With MACE-MPA-0 (machine-learned potential), we obtain for RuAuCd2In2 (P4/mmm) a C44 of 14.61 GPa, a Voigt-Reuss-Hill Poisson ratio ν_VRH of 0.400, a polycrystalline longitudinal sound velocity of 2.991 km/s, a transverse sound velocity v_t of the polycrystalline aggregate of 1.221 km/s and a Debye temperature (elastic) of 144.4 K.
Calculations on tetragonal CS₂ (P4₂/mnm, tetragonal) (at 4 GPa) with SevenNet-0+D3(BJ) (machine-learned potential) (remark: doubtful: it relaxed to a cell whose proportions differ from the given one's by over 8%) yield a C44 of 5.46 GPa and a Voigt-Reuss-Hill Poisson ratio ν_VRH of 0.413.